## amorphous InGaZnO4 cooled from the melt at 3 K/ps, Zn atom (bonded to 4 O; to 5 O without the defect; 3.63 Å from the defect) at interstitial H (charge -1; as H on metal; nearest metals Zn at 1.6 Å, Zn at 1.7 Å, Ga at 2.7 Å, In at 2.9 Å and In at 3.3 Å)
LAK on r2SCAN geometries results
remark: such values missed their lab check; a learned potential made the glass; usually not the lowest form at this charge
quadrupole coupling C_Q of ⁶⁷Zn: 21.8 MHz